[GGA-PBEsol] Zr5Ga4 [P63/mcm]: electronic density of states near the Fermi level (within about 0.4 eV) = 0.889 states/eV per atom
[GGA-PBEsol] V2MoCr intermetallic [Fm-3m, No. 225], neutral vanadium on the Cr site, 32 atoms per supercell: electronic density of states near the Fermi level (within about 0.4 eV) = 1.007 states/eV per atom
[GGA-PBEsol] niobium antimonide (Nb3Sb) [Pm-3n, No. 223]: electronic density of states near the Fermi level (within about 0.4 eV) = 0.720 states/eV per atom
[GGA-PBEsol] ScIrSn [P4/nmm]: electronic density of states near the Fermi level (within about 0.4 eV) = 0.378 states/eV per atom
[r²SCAN] Mo3TiSi2C6 [P3m1, No. 156]: electronic density of states near the Fermi level (within about 0.4 eV) = 0.415 states/eV per atom
[HSE03] Sc6AsP2Sb3 [C2/m, No. 12], neutral Sb on the P site (Sb_P), 36 atoms per supercell: electronic density of states near the Fermi level (within about 0.4 eV) = 0.158 states/eV per atom
[HSE] palladium germanide (Pd2Ge) [P31m, No. 157], Ag replacing Ge (Ag_Ge) (site 2 of 2), 1/9 substitution: electronic density of states near the Fermi level (within about 0.4 eV) = 0.246 states/eV per atom
[GGA-PBEsol] indium titanium tin oxide (In3TiSn2O6) [C2/m, No. 12]: electronic density of states near the Fermi level (within about 0.4 eV) = 0.250 states/eV per atom, shear modulus (VRH average) = 40.12 GPa, Hill-averaged Young's modulus = 107.7 GPa, max. Γ phonon freq. (computed cell) = 542.0 cm^-1, max. atomic spin moment m_s = 0.504 μ_B, alloy formation enthalpy from the R-3m parent compounds InSnO2 and InTiO2 = -41.48 meV/atom
[LDA] Y2CoNiB2N2 [P-4m2]: electronic density of states near the Fermi level (within about 0.4 eV) = 0.315 states/eV per atom
[r2SCAN+rVV10] D03 Fe3Ga [Fm-3m], Hg substituting for Ga, 1 in 8: electronic density of states near the Fermi level (within about 0.4 eV) = 0.745 states/eV per atom, spin polarization near the Fermi level = -55.68 %, net spin magnetic moment per cell = 61.82 μ_B, max. atomic spin moment m_s = 2.746 μ_B
[OFR2] Zr2NbSi2 [P4/mbm], W substituting for Nb, 1 in 6: electronic density of states near the Fermi level (within about 0.4 eV) = 0.453 states/eV per atom
[optB88-vdW] Sr3Al11 intermetallic [C2/m, No. 12], Tl replacing Al (Tl_Al) (12-fold site), 1/22 substitution: electronic density of states near the Fermi level (within about 0.4 eV) = 0.390 states/eV per atom
[HSE] cobalt chromium iron oxide (CoCrFeO4) [Imma, No. 74], neutral Co on the Cr site (Co_Cr), 28 atoms per supercell (remark: not the ground state): electronic density of states near the Fermi level (within about 0.4 eV) = 0.024 states/eV per atom, spin polarization near the Fermi level = -79.31 %, net spin magnetic moment per cell = 45 μ_B, max. atomic spin moment m_s = 4.032 μ_B
[r²SCAN] PuSF [P4/nmm, No. 129] (remark: doubtful): electronic density of states near the Fermi level (within about 0.4 eV) = 0.704 states/eV per atom, spin polarization near the Fermi level = 100 %
[r2SCAN+D3(BJ)] TaHf4Se5Te5 [P3m1, No. 156] (remark: doubtful: the cell's symmetry or starting geometry may have kept it from a lower structure): electronic density of states near the Fermi level (within about 0.4 eV) = 0.276 states/eV per atom
[TM] Zr6C5O [C2/m, No. 12]: electronic density of states near the Fermi level (within about 0.4 eV) = 0.224 states/eV per atom